Computed values

- triclinic TiMo3Se7Te (P1), Mo_{Se}^{0} defect (site 2 of 7), 24-atom cell, from the pure elements: r2SCAN (remark: doubtful: it includes the strain energy of another functional's geometry) defect formation enthalpy ΔHf 3.78 eV
- monoclinic BaGaSnSb3 (P2_1/m), Va_{Sb}^{0} defect (next to 3 Sn), 24-atom cell, from the pure elements: r²SCAN+SOC (remark: doubtful: it includes the strain energy of another functional's geometry) defect formation enthalpy ΔHf 1.38 eV
- triclinic HfNb4WC4 (P-1), Va_{C}^{0} defect (next to 1 Hf, 3 Nb and 2 W), 30-atom cell, from the pure elements: r2SCAN defect formation enthalpy ΔHf 1.22 eV
- rhombohedral CdZn6Se7 (R3m), Va_{Se}^{0} defect (site 4 of 7), 42-atom cell, from the pure elements: PBEsol defect formation enthalpy ΔHf 3.40 eV